First-principles data

Formula  Symmetry  Case  Functional  Remark  Result
B1 lanthanum monotelluride  -  -  r2SCAN  -  electronic DOS in a window of about ±0.2 eV centered on the Fermi energy 0.675 states/eV per atom; ⟨vF⟩ 6.702 10⁵ m/s
Si2CGe  P3m1, no. 156  +1% equibiaxial strain in (0001)  PBEsol  -  electronic DOS in a window of about ±0.2 eV centered on the Fermi energy 0.148 states/eV per atom; E_strained − E_unstrained 1.892 meV per atom; mean biaxial stress (tension positive) 2.169 GPa
Pd2FeNiO4  C2/m, no. 12  -  r2SCAN  -  electronic DOS in a window of about ±0.2 eV centered on the Fermi energy 0.471 states/eV per atom; spin polarization around the Fermi energy 46.95 %; largest atomic spin magnetic moment 3.564 μ_B
TaWS4  P-6m2, no. 187  biaxially strained by +3% in the (0001) plane, cell otherwise fixed  LDA  -  electronic DOS in a window of about ±0.2 eV centered on the Fermi energy 0.411 states/eV per atom; E_strained − E_unstrained 28.51 meV per atom; mean biaxial stress (tension positive) 8.281 GPa
Sr2RuFeO6  P4/mmm  -  rSCAN  -  electronic DOS in a window of about ±0.2 eV centered on the Fermi energy 0.181 states/eV per atom; spin polarization around the Fermi energy -25.52 %; largest atomic spin magnetic moment 3.579 μ_B
PdCo2Si6  P-3m1  -4.5% biaxial strain in the (10-10) plane, other dimensions held  LDA  -  electronic DOS in a window of about ±0.2 eV centered on the Fermi energy 0.243 states/eV per atom; E_strained − E_unstrained 72.74 meV per atom; mean biaxial stress (tension positive) -21.58 GPa
GeC3Si6  Cm  +1% biaxial strain in the (001) plane  GFN1-xTB (tight binding)  -  electronic DOS in a window of about ±0.2 eV centered on the Fermi energy 0.047 states/eV per atom; E_strained − E_unstrained 2.190 meV per atom; mean biaxial stress (tension positive) 2.284 GPa
FeNiB2  Amm2, no. 38  [010] axis strained uniaxially by +2.4%  LDA  -  electronic DOS in a window of about ±0.2 eV centered on the Fermi energy 0.557 states/eV per atom; ⟨vF⟩ 2.190 10⁵ m/s; largest atomic spin magnetic moment 0.514 μ_B; E_strained − E_unstrained 3.272 meV per atom; uniaxial normal stress (compression negative) 5.326 GPa
Ba2HfTe4  I4/mmm, no. 139  biaxially strained by +2.4% in the (001) plane, cell otherwise fixed  PBE  doubtful  electronic DOS in a window of about ±0.2 eV centered on the Fermi energy 0.089 states/eV per atom
rutile molybdenum dioxide  -  optimized at 5 GPa from an initial P-421m cell  PBE  -  electronic DOS in a window of about ±0.2 eV centered on the Fermi energy 0.322 states/eV per atom; spin polarization around the Fermi energy 58.60 %; largest atomic spin magnetic moment 1.121 μ_B; relative enthalpy ΔH (vs. rutile phase) 0.000 meV per atom
ScTaSb2Cl2  P2/m  -  rev-vdW-DF2  -  electronic DOS in a window of about ±0.2 eV centered on the Fermi energy 0.438 states/eV per atom
nickel monosilicide (NiSi)  Pmmn, no. 59  +1.5% strain along [010], no Poisson relaxation  WC  -  electronic DOS in a window of about ±0.2 eV centered on the Fermi energy 0.278 states/eV per atom; ⟨vF⟩ 5.803 10⁵ m/s
fluorite-type nickel disilicide  -  -  PBEsol  -  electronic DOS in a window of about ±0.2 eV centered on the Fermi energy 0.298 states/eV per atom; ⟨vF⟩ 6.648 10⁵ m/s; Voigt–Reuss–Hill shear modulus 52.24 GPa; Young's modulus (Voigt–Reuss–Hill average) 141.2 GPa; elastic stiffness c11 198.6 GPa; elastic stiffness c12 138.7 GPa
SrMg2Tl  P4/mmm, no. 123  -  LDA  -  electronic DOS in a window of about ±0.2 eV centered on the Fermi energy 0.555 states/eV per atom; ⟨vF⟩ 6.302 10⁵ m/s
indium nitride (InN)  P-6m2, no. 187  -  PBE  -  electronic DOS in a window of about ±0.2 eV centered on the Fermi energy 0.173 states/eV per atom; ⟨vF⟩ 4.004 10⁵ m/s; E − EWZ 581.8 meV per atom
AgY2Ge2  P4/mbm, no. 127  biaxially strained by +2% in the (100) plane, cell otherwise fixed  PBEsol  doubtful: the average over energy may be far from the value at the Fermi level itself, and can even change the other way  electronic DOS in a window of about ±0.2 eV centered on the Fermi energy 0.502 states/eV per atom